Calculated properties

1. AuCu2Zn, (110) film, about 9 Å thick ({101} on the underlying tetragonal axes), with Cd for the outermost Au: HSE06 hybrid DFT density of states within about 0.2 eV of the Fermi level 0.236 states/eV per atom